Calculated properties

| formula | case | theory | remark | result |
|---|---|---|---|---|
| (-111)-oriented monoclinic ZrO2 after surface hydroxylation (4.5 × 10¹⁴ OH/cm² in bridging sites) | Cl atom (in Cl2Hf; bonded to Hf, and to Zr of the surface) of the adsorbed product of the step O-H* + O-HfCl3* → (O)2HfCl2* + HCl (earlier: HfCl4 binds at O-H and loses Cl as HCl), surface coverage 0.75 nm⁻² | PBEsol ΔSCF on r²SCAN+rVV10 geometries | not checked against measurements; the product may have lower forms | Cl 2p3/2 XPS chemical shift referenced to the Cl atom bonded to Hf in the free HfCl4 molecule -2.88 eV |
| bare monoclinic-phase HfO2 (001) substrate | Cl atom (in Cl4Ta; bonded to Ta; one of 2 alike) of reacted TaCl5 (split into Cl4Ta (on Hf and O) and Cl (on Hf)), surface coverage 0.95 nm⁻² | PBEsol ΔSCF on r²SCAN+rVV10 geometries | not checked against measurements; the surface is metastable, as it has a lower form; other products may be lower | Cl 2p3/2 binding energy shift with respect to the mean Cl bonded to Ta in the free TaCl5 molecule (5 atoms) -1.97 eV |